According to rev-vdW-DF2, monoclinic GeHf [P21/m, monoclinic] has a mean density of states in a window of roughly ±0.4 eV centred on EF of 0.357 states/eV per atom.

According to r2SCAN+D3(BJ), monoclinic AsHf2Mg2P3 [Pm, monoclinic] (at 3 gigapascals) has a mean density of states in a window of roughly ±0.2 eV centred on EF of 0.139 states/eV per atom.

At the DFT (PBEsol) level, hexagonal RbSe2Ta [P-6m2, hexagonal] shows an atomic volume of 23.0 A^3/atom.

At the HSE06 hybrid DFT level, orthorhombic C2S [Fddd, orthorhombic] shows an elastic-constant Debye temperature TD of 560.1 K.

According to r2SCAN meta-GGA, tetragonal ordered Ga0.2Al0.8N [I-4, tetragonal] has a maximum phonon frequency at Γ (simulation cell) of 736.2 1/cm.

According to DFT (PBEsol), CaPbSO6 [P312] has an εs of 15.7.

At the PET-MAD-S 1.6+D3(BJ) (machine-learned potential) level, rocksalt cadmium sulphide [Fm-3m, cubic] (under uniaxial strain of +1% in the [110] direction) shows a strain energy of 0.573 meV/atom and a uniaxial stress (tension positive) of 0.944 GPa.

According to DFT (PBEsol), rhombohedral BiCd4P2Rb [R-3m, rhombohedral] has an elastic stiffness constant C33 of 48.03 GPa, an elastic stiffness constant C44 of 11.43 GPa, a Poisson's ratio νH in the Hill approximation of 0.312, a vL (polycrystal) of 3.089 km s⁻¹, a polycrystalline shear wave velocity of 1.616 km s⁻¹ and an elastic-constant Debye temperature TD of 178.7 K.

According to r2SCAN+D3(BJ)-ATM, KAgTl2O2 [Cm] (remark: doubtful) has an εs of 18.6.

According to B1WC, tetragonal ordered Sc0.5Ga0.5N [P4/nmm, tetragonal] (cell parameters taken from ScAlN2) has a calculated band-gap energy of 1.38 eV.

According to HSEsol, tetragonal Co8Pd [I4/mmm, tetragonal] ((001) biaxial strain, ε = +2%) (remark: doubtful: the cells may be in different spin or electronic states, so their differences needn't come from the stated change) has an atomic volume of 11.7 A^3/atom.

According to DFT-LDA, triclinic PtS4Se2Te2Zr3 [P1, triclinic] (remark: doubtful: the gap is so narrow that the bands may be crossed or inverted) has a calculated direct band gap of 0.382 eV.

According to DFT (PBEsol), V4In3 [P6/mmm] (remark: not the ground state; doubtful) has an elastic stiffness constant C33 of 244.8 GPa, an elastic stiffness constant C44 of 76.99 GPa, a Poisson's ratio νH in the Hill approximation of 0.324, a vL (polycrystal) of 4.877 km s⁻¹, a polycrystalline shear wave velocity of 2.489 km s⁻¹ and an elastic-constant Debye temperature TD of 322.9 K.

According to r2SCAN+SOC, monoclinic Au4S6SiSn [Cm, monoclinic] has an atomic volume of 25.3 A^3/atom.

At the N12 level, cubic Cl6K2Si [Fm-3m, cubic] shows a B0 of 13 GPa.

At the r2SCAN+SOC level, tetragonal CaLa2Zn [P4/mmm, tetragonal] ((100) biaxial strain, ε = -1.6%) shows a mean density of states in a window of roughly ±0.2 eV centred on EF of 1.045 states/eV per atom, a strain energy of 2.048 meV/atom and an average in-plane normal stress (+ tensile, − compressive) of -0.618 GPa.